Calculated properties

Within r2SCAN meta-GGA, the (001) face of triclinic Mn13Ge2 in #2 is found to have a work function of 3.92 eV.

The (113) face of orthorhombic Mn8Ge in #69 was studied in r2SCAN meta-GGA, where its work function equals 3.80 eV.

The (103) face of tetragonal Ti4Os3Be in #123 was studied in r2SCAN meta-GGA, where its work function equals 4.25 eV.

Within r²SCAN+rVV10, the (101) face of orthorhombic ZrTaP in #62 is found to have a work function of 3.74 eV.

The (011) face of orthorhombic TiSn2 in #70 was studied in r2SCAN meta-GGA, where its work function equals 3.99 eV.

Within r2SCAN meta-GGA, the (130) face of orthorhombic Ti3ZnO in #63 is found to have a work function of 3.86 eV.

The (151) face of orthorhombic MnCoB3 in #63 was studied in r2SCAN meta-GGA, where its work function equals 4.78 eV.

Within r2SCAN meta-GGA, the (113) face of tetragonal Hf2NiAl8 in #123 (NM calculation) is found to have a work function of 4.54 eV.

The (101) face of orthorhombic MnFe4 in #69 was studied in r2SCAN meta-GGA, where its work function equals 3.73 eV.

Within r²SCAN+rVV10, the (015) face of orthorhombic Rb6Au2Se in #71 is found to have a work function of 1.82 eV.

The (210) face of tetragonal La2Au2Cd in #127 was studied in r2SCAN meta-GGA, where its work function equals 3.68 eV.

Within DFT (PBEsol), the (100) surface of Ti2NbSi in P42/n is found to have a work function of 3.91 eV.

Within DFT (PBEsol), the (010) face of orthorhombic Ti3NiO in #63 (NM calculation) is found to have a work function of 3.83 eV.

The (221) surface of Ti8C3N2 in C2/m was studied in r2SCAN meta-GGA, where its work function equals 3.72 eV.

Within r²SCAN+rVV10, the (111) face of cubic Gd2IrHg in #225 is found to have a work function of 3.10 eV.

The (20-25) face of rhombohedral Hf6Zn7 in #166 was studied in r2SCAN meta-GGA, where its work function equals 3.87 eV.

Within r2SCAN meta-GGA, the (0001) face of rhombohedral MnCo2Ga4 in #166 is found to have a work function of 4.44 eV.

The (151) surface of Sc2Ni2Sn in Cmmm (no spin) was studied in r2SCAN meta-GGA, where its work function equals 3.92 eV.

Within r2SCAN meta-GGA, the (02-21) face of rhombohedral Zr2FeCo3 in #166 is found to have a work function of 3.84 eV.

The (001) face of orthorhombic CaFeAl4 in #51 was studied in r2SCAN meta-GGA, where its work function equals 3.15 eV.

Within r2SCAN meta-GGA, the (331) surface of Co in Fm-3m is found to have a work function of 4.62 eV. Experimentally, Co (fcc, Fm-3m) has a work function of 5 eV.

Within r2SCAN meta-GGA, the (21-30) face of hexagonal CaIr3B2 in #191 is found to have a work function of 3.87 eV.

The (10-13) face of trigonal FeCo3Al2 in #164 was studied in r2SCAN meta-GGA, where its work function equals 4.58 eV.

The (112) face of CuAl2-type iron distannide was studied in r2SCAN meta-GGA, where its work function equals 4.22 eV.

Within r2SCAN meta-GGA, the (0001) surface of Ti3NbC2 in R-3m is found to have a work function of 4.59 eV.

The (11-24) face of hexagonal Ni2Ga in #194 (NM calculation) was studied in r2SCAN meta-GGA, where its work function equals 4.67 eV.

Within r2SCAN meta-GGA, the (201) face of monoclinic Sc5Se2 in #15 is found to have a work function of 3.27 eV.

Within r2SCAN meta-GGA, the (100) surface of Bi3Ir3O11 in Pn-3 is found to have a work function of 4.57 eV.

The (110) face of cubic PdGa2 in #225 was studied in r2SCAN meta-GGA, where its work function equals 4.57 eV.

Within r²SCAN+rVV10, the (210) face of orthorhombic NdTiBi3 in #57 is found to have a work function of 3.84 eV.

The (310) surface of Cu2HgSe2S in Cmc21 was studied in r2SCAN meta-GGA, where its work function equals 5.73 eV.

The (112) face of tetragonal BaPt2As2 in #139 was studied in r2SCAN meta-GGA, where its work function equals 3.58 eV.